Crystal; System; Method; Remark; Result
Si(100)-(2×1), with one OH and one H on each dimer, and every OH on the same side of the row; "surface Si atom (bonded to H, O and 2 Si; 1.4 Å below the adsorbate-free surface's top heavy atom; one of 2 alike) beside reacted GeCl4 (split into Cl3Ge (on Si) and Cl (on Si)), coverage 0.85 per nm²"; r2SCAN+rVV10; "the surface is metastable, as it has a lower form; includes a rearrangement of the slab; other products may be lower"; "bond length Si-H 1.49 Å; bond length Si-O 1.65 Å; shortest bond length Si-Si 2.35 Å; longest bond length Si-Si 2.36 Å"
low-cristobalite SiO2 (101) facet terminated by single silanols at 4.9/nm²; "Si atom (in H5N2Si; bonded to 2 H and N, and to O of the surface) of the adsorbed product of the step O-SiH3* + N2H4 → O-SiH2(NHNH2)* + H2 (earlier: SiH3(NiPr2) binds at O-H and loses NiPr2 as HNiPr2), at a coverage of 0.61/nm²"; r2SCAN+rVV10; the product may have lower forms; "bond length Si-H 1.48 Å; bond length Si-N 1.71 Å; bond length Si-O (to the surface) 1.63 Å; height above the adsorbate-free surface's top heavy atom 1.3 Å"